Computed values

When BiSe4S (P2/m) is calculated with rev-vdW-DF2, the volume is 24.6 Å³/atom.